PBE0-D3(BJ) on r2SCAN+rVV10 geometries gives the reaction Ti-O + HF → Ti-F + H-O of one molecule with one Ti-O bond in a-TiO$_2$ (at one 1.88 Å bond picked for a low transition state, with the attacked Ti bonded to 6 O, and the leaving O to 3 Ti at angles of 94° and 131° to the bond) (remark: a learned potential made the glass; the attacked bond doesn't fully break) a calculated gap of the cell at Γ (in the product) of 4.96 eV.
LDA gives wurtzite GaN with Mg on 8.33% of the cation sites and Hf on 8.33% of the cation sites (stress-free, one quasi-random Ga40Mg4Hf4N48 cell) (remark: not checked against measurements) a lattice constant a of 3.203 Å and a lattice constant c of 5.153 Å.
r2SCAN+rVV10 gives a full inhibitor layer of methanesulfonic acid (bound by MeSO3H + NH2* → CH3SO3* + NH3) on a-Si$_3$N$_4$ with 4.3 NH$_2$/nm² and 4.3 NH/nm² (1.16 nm² cell, 3.4 molecules per nm²) (remark: one patch of a glass that a learned potential made; the slab has a lower form) a highest occupied level of the slab (relative to vacuum) of -5.67 eV and a lowest unoccupied level of the slab (relative to vacuum) of -1.65 eV.
r2SCAN molecular dynamics predicts that a knocked-on germanium atom in SiGe [F-43m, #216] (bonded to 4 Si, 144-atom cell at 0 K, kicked along [0.75 0.4 1], 54° from pointing at a bonded neighbour, on a line that passes 1.3 Å from the Ge atom 3.7 Å ahead) has a greatest kinetic energy of any other atom (after a recoil of 20.6 eV) of 1.8 eV, a greatest kinetic energy of any other atom (after a recoil of 22.6 eV) of 2.1 eV and a greatest kinetic energy of any other atom (after a recoil of 24.8 eV) of 2.4 eV.
HSE06 on r2SCAN geometries gives the metal with the most spin at an O vacancy holding one H (charge 0; with one electron trapped on metals) in amorphous InZnO_x (In/Zn = 1/2) (remark: not checked against measurements; a learned potential made the glass; this method's Ga and In couplings were 30 to 70% too small in two measured radicals; the isotropic part lacks core polarization; such forms are almost never the stable ones; some sites may ionize in a larger cell) an isotropic ¹¹⁵In hyperfine coupling (mean over 4 sites where that is In) of 3127 MHz, an isotropic ¹¹⁵In hyperfine coupling (lowest of 4 sites where that is In) of 1998 MHz, an isotropic ¹¹⁵In hyperfine coupling (highest of 4 sites where that is In) of 5795 MHz and a scatter (1σ) of the isotropic ¹¹⁵In hyperfine coupling (over 4 sites where that is In) of 1802 MHz.
detailed balance with unit sticking on rev-vdW-DF2 predicts that CH$_2$NH on Al/Rh-terminated RhAl(110) (remark: this method missed its lab check on binding energies) has a log10 of the desorption rate constant in s⁻¹ (200 °C) of 3.8, a log10 of the desorption rate constant in s⁻¹ (300 °C) of 6.2 and a log10 of the desorption rate constant in s⁻¹ (400 °C) of 7.9.
PBEsol on r2SCAN geometries gives Ca_Pt at the (111) intrinsic stacking fault in Pt [Fm-3m, #225] (remark: not checked against measurements) a segregation energy (on the site nearest the fault plane, negative if bound) of -0.205 eV.
HISS predicts that chlorine substituting for oxygen in amorphous indium gallium zinc oxide (In:Ga:Zn = 5:1:6) (mean over sites, Fermi level at the conduction band minimum, against ½Cl2 and ½O2) (remark: a learned potential made the glass; not checked against measurements; the sites that gave a value needn't be typical; some sites trap no further electrons; some of its traps are shallow in r2SCAN, and may ionise in a larger cell) has a formation energy (charge -1) of 3.20 eV.
ωB97M-V//ωB97X-D3(BJ) predicts that gaseous TiH2 (name: titanium dihydride) (remark: not checked against measurements; a ground state's spin is unsure) has an adiabatic electron affinity of 0.54 eV.
TASK gives near-interface oxygen vacancy in a-HfO$_2$/a-In$_2$O$_3$ (0.5 Å into the amorphous In2O3 from interface 2, at a site bonded to 1 Hf + 2 In) (remark: one site in one model; shallow levels aren't counted; a nearby site is lower; a lower state of another sort isn't counted; a lower structure may be missing) a stable charge across the gap of amorphous In2O3 of 2 e.
LDA on r2SCAN+rVV10 geometries predicts that a free-standing (111) film of 5 cation layers cut from polar orthorhombic (Pca21) ZrO2 (polar axis c, with 3 H2O taken up on each face per 46 Å² cell) (remark: not checked against measurements; sensitive to the arrangement of H) has a vacuum level at the polarization's positive face minus that at its negative face of -1.60 eV.
RPBE//r2SCAN+rVV10 predicts that the etch step (*Si)SiCl3 → *SiCl + SiCl2(g) (SiCl2 leaving) on Si(111), with one H on each top Si atom (1.15 nm² cell) (remark: r2SCAN+rVV10 missed its lab check on barriers) has an activation barrier of 1.71 eV, a reverse barrier (from the adsorbed products) of 0.52 eV and an overall barrier (largest rise from any state to a later one, desorption included) of 1.71 eV.